Computed values

Ta((CH3)3CN)(NH3) adsorbed on N-terminated ε-TaN(10-11) | r²SCAN+rVV10//rev-vdW-DF2 (remark: the same calculation in rev-vdW-DF2 missed its lab check) | formation energy w.r.t. Ta(s) + CH₄(g) + NH₃(g) + H₂(g) 0.64 eV
Sb in place of one Ni atom 0.7 Å below the Si-terminated NiSi2(111) surface, Sb relaxes off the site | BEEF-vdW on rescaled rev-vdW-DF2 geometries (remark: the same calculation in rev-vdW-DF2 missed its lab check on pure metals; reference state: metastable, as a structure with a displaced host atom lies lower) | segregation energy relative to the equivalent site 3.8 Å below the surface (negative if this site is favored) -4.00 eV
cubic CaF₂, Ge dopant on a Ca site | r2SCAN meta-GGA | number of singly occupied orbitals in the +2 charge state 0.0 | number of singly occupied orbitals in the 0 charge state 0.0 | number of singly occupied orbitals in the -1 charge state 1 | number of singly occupied orbitals in the -2 charge state 0.0 | number of singly occupied orbitals in the -3 charge state 1 | number of singly occupied orbitals in the -4 charge state 0.0
Al₂SiO₅/GaN(0001), O atom (bonded to 2 Al at 1.67 to 1.68 Å with an angle of 150°; 3.3 Å into the amorphous Al2SiO5 from the interface at the Ga face (0001) of GaN) in a stack | r²SCAN ΔSCF on HSE06 geometries (remark: atoms' shifts narrowly missed their lab check; one small model of the interface) | O 1s CLS vs. mean BE inside a-Al₂SiO₅ -1.61 eV